With DFT (r2SCAN), we obtain for the (1 1 0) facet of Nb3Ir (space group Pm-3n, no. 223) (terminated by half a layer of Nb, with Nb and Ir beneath) a displacement of surface niobium atoms away from the middle of the slab of -0.25 angstrom.